Simulation summary

Calculations on GeSi3 [P3m1] (+1.2% biaxial strain in the (0001) plane) with DFT-PBE yield a mh* (harmonic average over directions) of 0.183 m_e, a strain-induced change in total energy of 3.848 meV/atom and a mean in-plane normal stress in the tension-positive convention of 2.369 GPa.

Calculations on rhombohedral Hg2Zn5S6Te [No. 160] (ε_biax = -1% in the (0001) plane) with PBEsol+U yield a calculated energy band gap of 0.00 eV.

Calculations on monoclinic NaAg3Fe4F12 [No. 6] with PBE+U yield an E_f of -2.21 eV atom⁻¹.

Calculations on trigonal ZrHf2S4Se2 [No. 156] with PBE+D3(BJ) yield a crystallographic density Dx of 6.021 g cm⁻³, a nearest-neighbor distance averaged over all atoms of 2.574 Å, a lattice parameter along the a axis of 3.650 Å, a c of 17.55 Å and an average Hf-site bond length (6 nearest neighbors) of 2.577 Å.

With DFT (LDA), we obtain for tetragonal HfCr2N3 [No. 139] a mean density of states in a window of roughly ±0.2 eV centred on EF of 0.484 states/eV per atom, a spin polarization P close to the Fermi level of 40.84 % and a maximum spin magnetic moment on a single atom of 2.582 μ_B.

Calculations on cubic LiRh2As [No. 225] with DFT-r2SCAN (remark: without LO-TO splitting) yield a highest-frequency Γ mode without LO–TO splitting of 430 cm⁻¹.

With optB88-vdW+U, we obtain for VCuCl2F [C2/m] (at 3 GPa) a net magnetization of 0.00 μB per atom.

With PBE+U, we obtain for rhombohedral Cs4Mn3ZnF12 [No. 166] a lattice parameter along the a axis of 6.314 Å and a c of 31.02 Å.

Calculations on 18R-ZnS [No. 160] (-0.5% [0001] uniaxial strain) with DFT-PBEsol yield a calculated energy band gap of 2.13 eV. Experimentally, unstrained ZnS (zincblende, F-43m) has a band gap of 3.68 eV (300 K).

Calculations on trigonal ordered GaTe0.25Se0.5S0.25 [No. 156] with DFT-PBE yield a calculated energy band gap of 0.36 eV.

Calculations on K2CO3 [P21/c] with rSCAN (remark: doubtful: it includes the strain energy of another functional's geometry) yield an energy relative to the P63/mmc phase of -14.76 meV/atom.

With LAK, we obtain for rhombohedral TiCrCSi [No. 160] a mean density of states in a window of roughly ±0.2 eV centred on EF of 0.885 states/eV per atom and an avg. Fermi velocity vF of 2.472 10⁵ m/s.